Calculated properties

GeSi2O6 (C2, monoclinic) by G0W0 from r²SCAN (with r²SCAN's spin-orbit coupling added) → computed G0W0+SOC direct–fundamental gap difference 0.22 eV